Simulation summary

With HSE06, we obtain for a tetragonal NiRu$_4$V$_3$(100) slab (space group I4/mmm, tetragonal) (film thickness 10.5 Å) (remark: doubtful: it includes the strain energy of another functional's geometry) a surface energy γ of 2.92 J/m^2.

With PBEsol, we obtain for a tetragonal RuCs$_2$O$_2$Cl$_4$(100) slab (space group I4/mmm, tetragonal) (film thickness 3.6 Å) a surface energy γ of 0.14 J/m^2.

With LDA, we obtain for a monoclinic AuScBaSe$_3$(010) slab (space group P2$_1$/m, monoclinic) (film thickness 8.1 Å) (remark: doubtful: it includes the strain energy of another functional's geometry) a surface energy γ of 0.59 J/m^2.

With HSE06, we obtain for the (100) surface of alpha-TeO2 (space group P41212) (9.7 Å film) a surface energy γ of 0.38 J/m^2.